Simulation summary

| compound | symmetry | functional | remark | result |
|---|---|---|---|---|
| triclinic ZnIn<sub>2</sub>S<sub>2</sub>TeSe | P1, no. 1 | r²SCAN | - | average nearest-neighbor distance around Te (CN = 3) 2.737 Å |
| La4Lu3ScO12 | P-1 | r²SCAN | - | computed VBM–CBM gap 4.4 eV |
| rhombohedral BaCu | R-3m, no. 166 | rev-vdW-DF2 | doubtful | mean magnitude of the group velocity on the Fermi surface 3.520 10⁵ m/s |
| NaSr2AgCl6 | R3 | PET-OMAD-S (machine-learned potential) | - | lowest zone-centre optic mode frequency (negative when imaginary) 51.02 1/cm |